Crystal & Symmetry & System & Theory & Isotropic ¹¹B hyperfine coupling a [MHz] & Axial ¹¹B hyperfine coupling b (A∥ = a + 2b) [MHz] & Net spin on the atom (in its Voronoi cell) [electrons] \\
\hline
BN & F-43m & Si on B's site next to a vacancy of B, charge 0, spin 1, about Cs symmetry, nucleus: B with 4 N at 1.51 to 1.58 Å, 4.1 Å from the atom with the most spin, mean of 2 alike & DD-PBE0 on HSE06 geometries & -6.30 & 1.26 & -0.002 \\